DFT results

Zn₃Se₂Te (P3m1, No. 156) was studied in optPBE-vdW, where its average electron effective mass equals 0.07 m_0.
Within r2SCAN meta-GGA, Ag₄TiTe₄ (I-42m, No. 121) is found to have an average electron effective mass of 1.01 m_0.
Within DFT (PBEsol), Li₂TiO₃ (Imm2, No. 44) (remark: doubtful) is found to have an average electron effective mass of 1.00 m_0.
BeZnTe₂ (Pmc2₁, No. 26) was studied in r²SCAN+D3(BJ)-ATM, where its average electron effective mass equals 0.32 m_0.
Within r2SCAN meta-GGA, Ba₂AuN (R3m, No. 160) is found to have an average electron effective mass of 0.44 m_0.
Li2CdSiSe3Te (Cm) was studied in DFT (PBEsol), where its average electron effective mass equals 0.18 m_0.
Within HSE03, SrCa₂Zr₃N₆ (C2/m, No. 12) (remark: doubtful) is found to have an average electron effective mass of 0.30 m_0.
Lu2MoO6 (I-42m) was studied in r2SCAN meta-GGA, where its average electron effective mass equals 2.64 m_0.
Within mBJ, ordered Sc₀.₅In₀.₅N (R-3m, No. 166) is found to have an average electron effective mass of 0.86 m_0.
Cs₂AuAs (Cmcm, No. 63) was studied in WC (remark: doubtful), where its average electron effective mass equals 0.30 m_0.
Within mTASK, BaSr₂Sb₂ (P-3m1, No. 164) is found to have an average electron effective mass of 0.72 m_0.
Within r2SCAN meta-GGA, KNa₂Au₃SbP (R3m, No. 160) is found to have an average electron effective mass of 0.16 m_0.
Cs2TiF4Cl2 (C2/m) was studied in DFT (PBEsol) (remark: doubtful), where its average electron effective mass equals 8.08 m_0.
Ag₂ZnI₄ (I-4, No. 82) was studied in GFN1-xTB (tight binding), where its average electron effective mass equals 0.42 m_0.
Within r2SCAN meta-GGA, HfSnGe₂O₈ (I-4, No. 82) is found to have an average electron effective mass of 0.31 m_0.
Within DFT (PBEsol), RbInF₂Cl₂ (P4/mmm, No. 123) is found to have an average electron effective mass of 0.37 m_0.
Within DFT (PBEsol), ordered MgTe₀.₂₅S₀.₇₅ (Cm, No. 8) is found to have an average electron effective mass of 0.25 m_0.
SnZrCl₆ (R-3, No. 148) was studied in WC, where its average electron effective mass equals 0.63 m_0.
Within DFT (PBEsol), KB2SbO6 (R-3) is found to have an average electron effective mass of 0.83 m_0.
Rb₂TlCO₃F (P2₁/m, No. 11) was studied in SG4, where its average electron effective mass equals 0.94 m_0.
KTaF₆ (R-3, No. 148) was studied in DFT (PBEsol) (remark: doubtful), where its average electron effective mass equals 7.39 m_0.
Within HISS, TiMnRhSn (F-43m, No. 216) is found to have an average electron effective mass of 1.95 m_0.
Within optB88-vdW, Pb₃Zn₃Te₅Se (Cm, No. 8) is found to have an average electron effective mass of 0.20 m_0.
SrPb₄Se₄S (Immm, No. 71) was studied in DFT (PBEsol) (remark: doubtful), where its average electron effective mass equals 0.19 m_0.